Computed values

PtHfIrO6 in P21/c; DFT (r2SCAN) (remark: the magnetic order is undecided); net magnetic moment: 0.00 μB/atom